According to r2SCAN, a neutral O interstitial in TiAgF6 (P-1) (32-atom cell) has a largest shift of a host atom of 1.191 Å.